DFT results

Within r2SCAN, AgSbTe2 (Cmmm) (on the lattice of AuSbTe2) is found to have a ΘD (elastic) of 183.0 K.
Bi3RuSc2O9 (P-3m1) was studied in GAM, where its mean density of states in a window of roughly ±0.4 eV centred on EF equals 0.303 states/eV per atom, its spin polarisation near the Fermi level equals -64.97 % and its maximum site-projected spin moment equals 1.076 μ_B.